Simulation summary

## amorphous SiO2 with 4.1 OH/nm², reaction Ru(tmm)(CO)3 → Ru(tmm)(CO)2* + CO (Ru(tmm)(CO)3 = tricarbonyl(trimethylenemethane)ruthenium) at a full inhibitor layer of butyltrihydroxysilane (bound by Si(nBu)(OH)3 + H* → SiC4H11O2* + H2O; 2.8 per nm²), 1.45 nm² cell
r2SCAN+rVV10 results
remark: not checked against measurements; from a constrained structure, not a true saddle; one patch of a glass that a learned potential made; the slab has a lower form
ETS relative to the separated reactants: 2.57 eV
ETS − EIS, with the adsorbed state as initial state (IS): 3.26 eV
change in transition-state energy on inhibition, inhibited minus uninhibited, most favourable site on each surface: 1.54 eV